First-principles data

amorphous indium gallium zinc oxide with an atomic ratio of In:Ga:Zn = 1:1:2, O atom (bonded to 1 In and 3 Zn; 3.75 Å from the defect) at an O vacancy holding one H (charge +1; as H on metal; the missing O was bonded to 1 In and 2 Zn; nearest metals Zn at 1.8 Å, Zn at 1.9 Å, In at 2.8 Å, Zn at 2.8 Å and Zn at 3.3 Å) / HSE06 on r2SCAN geometries (remark: such values missed their lab check; a learned potential made the glass) / ¹⁷O quadrupolar coupling constant C_Q -2.66 MHz